Calculated properties

LAK gives the (110) surface of B1 aluminium nitride (15.7 Å thick layer) (remark: doubtful: it includes the strain energy of another functional's geometry) a surface energy of 3.44 J/m^2.